Computed values

- m-Hf0.5Zr0.5O2 (111) slab in vacuum (P21/c, 5 cation layers), interleaved Hf and Zr planes, top and bottom surfaces each with 4 H2O adsorbed per 49 Å² cell: r²SCAN+rVV10 (remark: not checked against measurements; sensitive to the arrangement of H) absolute vacuum-level difference between the two surfaces 0.12 eV, change in ionization potential relative to the bare film (from the bulk VBM, averaged over both surfaces) -0.93 eV